Simulation summary

We ran DFT (PBEsol) on a CoNi2Zn(11-20) slab in R-3m (thickness t = 6.3 Å) and found that its work function is 4.40 eV.

When MgNb2Ir3 in P4/mmm is calculated with HSE03, the density of states within about 0.2 eV of the Fermi level is 0.663 states/eV per atom.

When Hf2FeCu in P4/mmm is calculated with hybrid DFT (HSE06), the density of states within about 0.2 eV of the Fermi level is 0.551 states/eV per atom, the spin polarisation near the Fermi level is -21.03 % and the largest spin moment on one atom is 1.893 μB.

We ran DFT (PBEsol) on a Ti substitutional on Nb (Ti(Nb)) (site 2 of 2) in alpha-Nb2C in Pnma (1-in-16 replacement) and found that its substitution energy is -0.08 eV.